CaRu<sub>2</sub>Ge<sub>2</sub> (#139) by r2SCAN -> 11 component of the elastic stiffness tensor in Voigt notation 201 GPa, 12 component of the elastic stiffness tensor in Voigt notation 75.2 GPa, 13 component of the elastic stiffness tensor in Voigt notation 79.1 GPa, 33 component of the elastic stiffness tensor in Voigt notation 154 GPa, 44 component of the elastic stiffness tensor in Voigt notation 50.7 GPa, 66 component of the elastic stiffness tensor in Voigt notation 77.1 GPa
K2PbCrCl6 (P-1) by r²SCAN+U+rVV10 shifted to the HSE06 gap -> index of refraction at 589 nm along a principal axis tilted 23° from a 1.81, refractive index for 589 nm light polarised at an angle of 22° to the b-axis 1.83, n(589 nm) at 55° from c 1.87
Ta<sub>3</sub>C<sub>2</sub> (#167) by r2SCAN -> Re(ε) at 633 nm 7.0, imaginary dielectric function ε<sub>2</sub>(633 nm) 22
Mg<sub>2</sub>Ni<sub>4</sub>Si<sub>3</sub> (#64) by r2SCAN -> Ni-3d N(E<sub>F</sub>) per eV per Ni atom 0.40, Si-3p N(E<sub>F</sub>) per eV per Si atom 0.39
K<sub>5</sub>SnAs<sub>3</sub> (#14) by r²SCAN + SOC -> SOC-induced valence-band spin splitting 0.00 meV, linear-in-k valence-band spin-splitting parameter 0.00 eV Å, SOC-induced conduction-band spin splitting 0.00 meV, spin-splitting coefficient α<sub>CB</sub> 0.00 eV Å
WCrSi<sub>2</sub> (#99) by r2SCAN -> interband imaginary permittivity ε″ at 0.5 eV 56, interband imaginary permittivity ε″ at 0.75 eV 33, interband imaginary permittivity ε″ at 1 eV 29, interband imaginary permittivity ε″ at 1.25 eV 31, interband imaginary permittivity ε″ at 1.5 eV 27, interband imaginary permittivity ε″ at 2 eV 27
CH<sub>7</sub>N<sub>9</sub> (#14) by r²SCAN+rVV10 -> E_above_hull 202 meV/atom, cohesive energy (E<sub>coh</sub>) 3.98 eV atom⁻¹, theoretical density 1.56 g/cm^3
Y<sub>5</sub>Ru<sub>2</sub> (#15) by r2SCAN -> D(E<sub>F</sub>) 0.77 per eV per atom
Tl<sub>2</sub>CoCl<sub>4</sub> (#11) by r²SCAN+U+rVV10 -> electron density-of-states effective mass 11 mₑ, electron effective density of states (Nc) at 300 K 9.4e+20 cm⁻³, spacing of the two lowest conduction bands in the spin channel of the CBM 0.01 eV, hole effective mass 4.0 mₑ, hole DOS mass m<sub>dh</sub> 5.0 mₑ, effective density of states in the valence band at 300 K 2.8e+20 cm⁻³
Cr<sub>4</sub>Mn<sub>5</sub> (#139) by r2SCAN -> d ln μ/d ln V of the magnetic moment μ 0.79, hydrostatic bulk modulus 86.8 GPa
Ca<sub>2</sub>Au<sub>6</sub>Zn<sub>3</sub> (#167) by r2SCAN -> unscreened plasma energy of the conduction electrons 4.59 eV, minimum unscreened plasma energy over polarizations 4.33 eV, plasmonic quality factor −ε<sub>1</sub>/ε<sub>2</sub> at 633 nm 0.63, solar absorptivity of the opaque material 29 %, T<sub>lum</sub> (film thickness 10 nm) 27 %, width of the hyperbolic frequency range 0.00 eV
Y<sub>2</sub>Co<sub>2</sub>Ga (#15) by r2SCAN -> 44 component of the elastic stiffness tensor in Voigt notation 32.6 GPa, 55 component of the elastic stiffness tensor in Voigt notation 41.3 GPa, 66 component of the elastic stiffness tensor in Voigt notation 30.3 GPa, 15 component of the elastic stiffness tensor in Voigt notation -14.2 GPa, 25 component of the elastic stiffness tensor in Voigt notation -0.8 GPa, 35 component of the elastic stiffness tensor in Voigt notation -4.2 GPa
SrHg<sub>2</sub>CdF<sub>8</sub> (#119) by r²SCAN shifted to the HSE06 gap -> index of refraction at 589 nm for light polarized perpendicular to the c-axis 1.66, refractive index at 589 nm for light polarized along c 1.67
Y<sub>2</sub>NiPtO<sub>6</sub> (#14) by r²SCAN+U -> mean atomic spin moment of nickel including its induced spin density 2 μB
SrPa<sub>2</sub>Se<sub>5</sub> (#140) by r²SCAN+rVV10 -> V/N 26 A^3/atom
ZrNiPdAl (#164) by r2SCAN -> reflectance dip wavelength 650 nm, reflectivity at the dip wavelength 40 %